DFT-r2SCAN run on C2Cs2Pt (space group #164) finished: calculated smallest direct gap = 1.398 eV
DFT-HSE06 run on ordered Zn0.5Hg0.5Se (space group #8), [001] axis strained uniaxially by +2% finished: calculated band gap = 0.86 eV